Simulation summary

PBEsol on HSE06 geometries predicts that W on Si's site in 4H-SiC (space group P63mc) (4H polytype, charge 0, spin 1, on the quasi-cubic site of Si, about C3v symmetry, nucleus: C with 3 Si at 1.86 to 1.87 Å and 1 W at 2.02 Å, 2.02 Å from the atom with the most spin, mean of 3 alike) has an isotropic ¹³C hyperfine coupling constant of -9.04 MHz, an anisotropic ¹³C HFC A_aniso (A∥ = A_iso + 2A_aniso) of 0.68 MHz and a net spin within the atom's Voronoi cell of 0.062 electrons.